According to LAK on r2SCAN geometries, SiGe (F-43m) with V replacing 1.56% of the Si atoms (3.7×10²⁰ cm⁻³) (neutral dopants arranged periodically in an ordered alloy, fixed undoped r2SCAN cell, without spin-orbit interaction) (remark: the same calculation in HSE06 missed its lab check) has a hole Drude effective mass of 0.413 mₑ and an unscreened plasma frequency of 1.11 eV.